Calculations on a substitutional Ti impurity (TiSi) in c-Si (charge -1, spin 1/2, about D2d symmetry, nucleus: Si with 4 Si at 2.35 to 2.36 Å, 7.71 Å from the atom with the most spin, mean of 4 alike) with PBEsol on HSE06 geometries (remark: sensitive to the k-mesh; the isotropic part lacks core polarization) yield an isotropic ²⁹Si hyperfine coupling a of 0.80 MHz and an axial ²⁹Si hyperfine coupling b (A∥ = a + 2b) of 0.09 MHz.